r2SCAN+rVV10 predicts that wurtzite GaN:Zr with 18.8% cation-site substitution and 6.25% of cation sites vacant for charge compensation (unstressed, disorder represented by a single Ga36Zr9N48 quasirandom cell) (remark: the same calculation in HSE06 missed its lab check) has a computed band gap (counting any defect levels) of 1.89 eV.
DFT (LDA) gives a rutile (001) TiO2/ZrO2 SL (I-4 phase, 2/2 cation-layer periodicity, no external stress) (remark: not checked against measurements) a computed band gap of 2.35 eV.
HSE06 on r2SCAN+rVV10 geometries gives HfO2:Al (Pca2₁, 6.25% cation-site substitution, 1.56% of O sites vacant for charge balance) (0% biaxially strained (001) film, disorder represented by a single Hf30Al2O63 SQS, concerted polarization flip along the tetragonal pathway) (remark: the tetragonal structure is distorted) a computed band gap (at the transition state) of 5.46 eV.
HSE06 on r2SCAN+rVV10 geometries gives a perovskite cell of 8 BaTiO3 units with 4 of its titanium atoms replaced by hafnium (one quasi-random cell, stress-free, space group Cc) (remark: not checked against measurements) a computed band gap of 4.18 eV.
HSE06 on r2SCAN+rVV10 geometries predicts that Hf-substituted anatase TiO2 (1 Hf on Ti sites per 8 formula units) (P-42m structure at its equilibrium lattice parameters) (remark: not checked against measurements) has a computed band gap of 3.69 eV.
optB86b-vdW predicts that a 4-layer stack of BN in Ab Ba Ac Ca stacking (sites lettered from the bottom, anions in capitals) (remark: not checked against measurements) has a computed band gap of 4.18 eV.
DFT-HSE06 predicts that Al,Ga-codoped t-Hf0.5Zr0.5O2 (P42/nmc) with 3.12% Al and 3.12% Ga on the cation sublattice and 1.56% of O sites vacant for charge compensation (unstressed, disorder represented by a single Hf15Zr15AlGaO63 quasirandom cell) (remark: not checked against measurements; the tetragonal cell is distorted, and is tetragonal only on average) has a computed band gap (counting any defect levels) of 5.79 eV.
DFT (LDA) predicts that a two-dimensional NbOBr2 monolayer with the NbOI2-type lattice (relaxed from an initially polar configuration at a biaxial strain of -4%) (remark: not checked against measurements; it has no polar well) has a computed band gap of 0.63 eV.
HSE06 on r2SCAN+rVV10 geometries predicts that o-HfO2 (Pca2₁, polar) with 3.12% of O sites vacant and uncompensated (sharing the in-plane lattice of the polar phase's (001) film at 0% biaxial strain, in the orientation where its own energy is lowest, Hf32O62 computational cell) (remark: not checked against measurements) has a computed band gap (counting any defect levels) of 2.17 eV.
DD-PBE0 on r2SCAN+rVV10 geometries gives the perovskite modification of BaTiO3 (strained (001) film, lattice-matched in plane to SrMoO3, space group No. 8, Cm) (remark: not checked against measurements) a computed band gap of 3.53 eV.
HSE06 on r2SCAN+rVV10 geometries predicts that zb-AlN:Dy with Dy on 33.3% of cation sites (unstressed, disorder represented by a single Al32Dy16N48 quasirandom cell) (remark: this method missed its lab check; 4f levels left out) has a computed band gap (counting any defect levels) of 3.70 eV.
HSE06 on r2SCAN+rVV10 geometries gives rutile TiO2 with 2 Pb for Ti and 2 O vacancies in 8 formula units (lowest arrangement found, stress-free, space group Cm) (remark: not checked against measurements; the rutile cell is probably only metastable; the rutile cell is partly reconstructed) a computed band gap of 3.33 eV.
DFT (LDA) predicts that an AbC AcB-stacked antiparallel heterobilayer of HfS2 on ZrS2 (sites labeled bottom to top, uppercase for anions and lowercase for cations, strained to the same lattice parameter) (remark: not checked against measurements) has a computed band gap of 0.85 eV.
r2SCAN+rVV10 predicts that P42/nmc-phase Hf0.5Zr0.5O2 whose cation sites are 6.25% Er and whose O sites are 1.56% vacant, the vacancies compensating the dopant (lattice-matched to the polar phase's (001) plane under +2% biaxial strain, own minimum-energy orientation, cation disorder from a single Hf15Zr15Er2O63 SQS) (remark: not checked against measurements; the tetragonal cell is distorted, and is tetragonal only on average; 4f levels left out) has a computed band gap (counting any defect levels) of 4.50 eV.
r2SCAN+rVV10 predicts that ZrO2:Gd (Pca2₁, 6.25% cation-site substitution, 1.56% of O sites vacant for charge balance) ((001) layer biaxially strained by +1%, one Zr30Gd2O63 quasirandom cell, no configurational averaging) (remark: not checked against measurements; 4f levels left out) has a computed band gap (counting any defect levels) of 3.91 eV.
DFT-HSE06 predicts that La,Gd-codoped t-ZrO2 (P42/nmc) with 6.25% La and 6.25% Gd on the cation sublattice and 3.12% of O sites vacant for charge compensation (unstressed, disorder represented by a single Zr28La2Gd2O62 quasirandom cell) (remark: not checked against measurements; 4f levels left out) has a computed band gap (counting any defect levels) of 5.54 eV.
DFT-r2SCAN gives the polar o-phase of HfO2 (Pca2₁) ((101) film, ε_xx = ε_yy = -1%) (remark: not checked against measurements) a computed band gap of 4.99 eV.
HSE06 on r2SCAN+rVV10 geometries gives ZrO2, tetragonal, S.G. P42/nmc, cation sites 6.25% La and 6.25% Nb (unstressed, disorder represented by a single Zr28La2Nb2O64 quasirandom cell) (remark: not checked against measurements) a computed band gap (counting any defect levels) of 4.83 eV.
DFT-HSE06 gives monoclinic P21/c ZrO2 doped with 3.12% Si on the cation sites (unstressed, disorder represented by a single Zr31SiO64 quasirandom cell) (remark: not checked against measurements) a computed band gap (counting any defect levels) of 5.38 eV.
DD-PBE0 on r2SCAN+rVV10 geometries predicts that TiO2 in the rutile structure with Al on 2 of the Ti sites and 1 O site left vacant in 8 formula units (lowest-energy config. found, (110) film, ε_biaxial = +1%, SG Cm) (remark: not checked against measurements) has a computed band gap of 3.77 eV.
HSE06 on r2SCAN+rVV10 geometries predicts that polar orthorhombic (Pca21) Hf0.5Zr0.5O2 with Ta on 3.12% of the cation sites and N on 1.56% of the anion sites (stress-free, one quasi-random Zr16Hf15TaO63N cell) (remark: not checked against measurements) has a computed band gap (counting any defect levels) of 5.03 eV.
DFT-HSE06 gives wurtzite GaN with Sc on 25% of the cation sites, with the dopants confined to every second basal plane (stress-free, Ga36Sc12N48 cell) (remark: this method missed its lab check) a computed band gap (counting any defect levels) of 3.49 eV.
HSE06 on r2SCAN+rVV10 geometries gives a perovskite cell of 8 SrTiO3 units with 4 of its strontium atoms replaced by calcium (one quasi-random cell, (001) film clamped to the lattice of LaNiO3, space group Pm) (remark: not checked against measurements; for one orientation of the dopants) a computed band gap of 3.75 eV.
DFT-r2SCAN gives Zn-doped antipolar orthorhombic Pbca ZrO2 with 9.38% Zn on the cation sites and 4.69% charge-compensating O vacancies on the O sites (unstressed, disorder represented by a single Zr29Zn3O61 quasirandom cell) (remark: not checked against measurements) a computed band gap (counting any defect levels) of 3.90 eV.
DD-PBE0 on r2SCAN+rVV10 geometries gives perovskite GdScO3 ((001) film at +2% biaxial strain, space group P21/m) (remark: not checked against measurements; 4f levels left out) a computed band gap of 6.60 eV.
HSE06 on r2SCAN+rVV10 geometries gives B3-type Al0.75Sc0.25N:Zr with cation-site occupancies of 18.8% Zr and 6.25% compensating vacancies (unstressed, disorder represented by a single Al24Sc12Zr9N48 quasirandom cell) (remark: this method missed its lab check) a computed band gap (counting any defect levels) of 2.55 eV.
r2SCAN+rVV10 gives wurtzite Al0.75Sc0.25N:Hf with 6.25% cation-site substitution and 2.08% of cation sites vacant for charge compensation ((0001) layer biaxially strained by +2%, one Al32Sc12Hf3N48 quasirandom cell, no configurational averaging) (remark: the same calculation in HSE06 missed its lab check) a computed band gap (counting any defect levels) of 2.80 eV.
DFT (LDA) predicts that monoclinic ZrO2 of space group P21/c doped with V at a 12.5% cation-site fraction and N at a 6.25% anion-site fraction (unstressed, disorder represented by a single Zr28V4O60N4 quasirandom cell) (remark: not checked against measurements) has a computed band gap (counting any defect levels) of 2.01 eV.
HSE06 on r2SCAN+rVV10 geometries gives wurtzite Ga0.75Sc0.25N with B on 8.33% of the cation sites (stress-free, one quasi-random Ga32Sc12B4N48 cell) (remark: this method missed its lab check) a computed band gap (counting any defect levels) of 3.12 eV.
HSE06 on r2SCAN+rVV10 geometries gives zincblende AlN containing substitutional Be (4.17 at.%, cation basis) and O (4.17 at.%, anion basis) (unstressed, disorder represented by a single Al46Be2N46O2 quasirandom cell) (remark: this method missed its lab check) a computed band gap (counting any defect levels) of 4.47 eV.
r2SCAN+rVV10 gives Hf0.5Zr0.5O2 in the tetragonal P42/nmc phase (lattice-matched to the polar phase's (111) plane under +1% biaxial strain, own minimum-energy orientation, cation disorder from a single Hf16Zr16O64 SQS) (remark: not checked against measurements) a computed band gap of 4.82 eV.
DFT (LDA) gives a rutile TiO2 supercell (8 formula units) with 1 Sn substituting for Ti (P1 phase, epitaxially strained in the (101) plane to match MoO2) (remark: not checked against measurements; for one orientation of the dopants) a computed band gap of 2.06 eV.